Computed values

PET-OMat-S (machine-learned potential) run on Fe2PtPdNi4 (Amm2), ε_[001] = -1%, uniaxial finished: volume per atom = 12.3 Å3/atom